Calculated properties

compound, space group, system, method, E_form [eV]
NbRu3Si2, "P4/mmm, tetragonal", "neutral vacant Ru site (14-fold site), supercell size: 24 atoms, reference: pure elements", PET-OMat-S (machine-learned potential), 1.85